Computed values

## HfMoN2 in P-6m2, No. 187
PET-OMAD-S (machine-learned potential) results
E_form: -1.09 eV/atom